GFN1-xTB (tight binding) predicts that Ti₂NbMoS₈ (Pmm2) (+2% strain along [100], no Poisson relaxation) (remark: doubtful: it relaxed to a cell whose proportions differ from the given one's by over 8%) has a density of electronic states g(E) within roughly 0.4 eV on either side of the Fermi level of 0.875 states/eV per atom and a uniaxial stress σ (positive in tension) of 4.950 GPa.